crystal & space group & method & result \\
\hline
NaCaNpBr$_6$ & P-31c, no. 163 & r2SCAN+U & ⟨q$_{Bader}$⟩(Na) 0.89 e; ⟨q$_{Bader}$⟩(Ca) 1.57 e; ⟨q$_{Bader}$⟩(Np) 2.01 e; ⟨q$_{Bader}$⟩(Br) -0.75 e \\
ScHf$_2$AlC & P4/mmm, no. 123 & r2SCAN & ⟨q$_{Bader}$⟩(Sc) 1.49 e; ⟨q$_{Bader}$⟩(Hf) 1.23 e; ⟨q$_{Bader}$⟩(Al) -1.52 e; ⟨q$_{Bader}$⟩(C) -2.43 e \\
Ba$_2$FeWO$_6$ & R-3m, no. 166 & r2SCAN+U & mean atomic spin moment of iron including its induced spin density 4 μB \\
Ca$_2$LaHfAs$_4$ & P2/m, no. 10 & r2SCAN+rVV10 & stiffness coefficient c$_{44}$ 48.4 GPa; stiffness coefficient c$_{55}$ 45.4 GPa; stiffness coefficient c$_{66}$ 33.7 GPa; stiffness coefficient c$_{15}$ -16.5 GPa; stiffness coefficient c$_{25}$ 19.1 GPa; stiffness coefficient c$_{35}$ -0.8 GPa \\
RbAgPtCl$_6$ & P312, no. 149 & r2SCAN+rVV10 & nearest-neighbour Pt–Cl distance 2.33 Å; nearest-neighbour Ag–Cl distance 2.73 Å; nearest-neighbour Rb–Cl distance 3.22 Å \\
MgPd$_6$In$_3$ & P2$_1$/m, no. 11 & r2SCAN & volume 16.5 A^3/atom \\
Ca$_2$MnN$_3$ & P-1, no. 2 & r2SCAN & electron effective mass at 16° from the normal to the ac plane 1.1 m_e; electron m* at 12° relative to [101] 3.6 m_e; electron m* at 16° relative to [10−1] 10 m_e \\
HfPd$_9$In$_2$ & P4/mmm, no. 123 & r2SCAN & volume 15.9 A^3/atom \\
Ni2Pt3Zn & P4/mmm & r2SCAN & absorption cross section per unit volume of a small sphere in water from 400 to 700 nm 14 μm²/μm³; absorption cross section per unit volume of a small sphere in water from 700 to 1350 nm 4.0 μm²/μm³ \\
RhTeI & P2$_1$/m, no. 11 & r2SCAN+rVV10 & m$_n$* at 9° to the bc-plane normal 0.24 m_e; electron effective mass in a direction tilted 9 degrees from the c axis 0.49 m_e; electron effective mass along b 0.63 m_e \\
BiAs$_3$ & Pmm2, no. 25 & r2SCAN+rVV10 & Re(ε) at 633 nm 3.5; imaginary part of the dielectric function at 633 nm 30 \\
La$_2$MgFe$_2$ & Cmmm, no. 65 & r2SCAN & formation energy from the elements 0.14 eV/atom \\